First-principles data

Q: What does TASK give for N-on-O substitutional defect near the amorphous SiO₂/amorphous InGaZnO₄ heterointerface (z = 3.0 Å into a-InGaZnO₄ (z = 0 at interface 1), bonding neighbors: 1 Ga, 1 In, 2 Zn) (remark: one site in one model; includes a wider rearrangement of the stack; not converged with the cell's size; an unsure charge correction; the same calculation in HSE06 missed its lab check)?
A: The ε(+5/-1) − E_VBM, a-InGaZnO₄ is 1.40 eV.